Simulation summary

With r2SCAN on HSE06 geometries, we obtain for a Li interstitial adjacent to a Si atom occupying a Hf lattice site in monoclinic HfO₂ (space group P2₁/c) (charge 0, spin 1/2, about C1 symmetry, nucleus: O with 1 Si at 1.67 Å and 2 Hf at 2.14 to 2.15 Å, 1.67 Å from the atom with the most spin) (remark: this charge is never the stable one) a ¹⁷O NQCC of 2.52 MHz and a local spin population from Voronoi analysis of 0.048 electrons.
Calculations on an Os atom occupying a Ti lattice site in tetragonal SrTiO₃ (space group I4/mcm) (charge -1, spin 1/2, about C4h symmetry, nucleus: Os with 6 O at 1.99 to 2.02 Å, part of the defect and with the most spin) with PBEsol on HSE06 geometries (remark: some of the distortion may be the host's own) yield a local spin population from Voronoi analysis of 0.626 electrons.
Calculations on Al on Ga's site next to Fe on Ga's site in wurtzite GaN (space group P63mc) (charge 0, spin 5/2, about C1 symmetry, nucleus: Al with 4 N at 1.89 to 1.91 Å, part of the defect, 3.18 Å from the atom with the most spin) with DD-PBE0 on HSE06 geometries yield an e²qQ/h of ²⁷Al of 0.83 MHz and a local spin population from Voronoi analysis of 0.011 electrons.
With HSE06 + one-dimensional multiphonon theory, we obtain for an As atom occupying an O lattice site in monoclinic ZrO₂ (space group P2₁/c) (4-fold Zr-coordinated O site, mean distance 2.21 Å, total magnetic moment 0 μB for q = +5 and 1 μB for q = +4, metastable configuration for q = +5) (remark: it has rearranged away from the named sites; one charge is never the lowest (negative U); an unsure charge correction; the carrier changes its orbital on the way; one vibration describes it poorly; the host also self-traps holes; the repulsion is overstated; such values missed their lab check badly, and real capture can be far faster) a direct NMP hole capture cross section, 300 K, charge state +4 of 1.1e-22 cm², a direct NMP hole capture cross section, 450 K, charge state +4 of 1.5e-21 cm², a Cp (300 K, direct multiphonon capture, defect charge q = +4 before capture) of 7e-16 cm³/s and an Ea of the hole-capture cross-section σp(T) around 300 K (initial charge state q = +4) of 0.18 eV.